Calculated properties

Compound	Symmetry	Method	Calculated bandgap energy [eV]
Th-Mn-Al compound ThMn4Al8	I4/mmm	r²SCAN	0.00
ZnSiSb2	I-42d	r²SCAN	0.83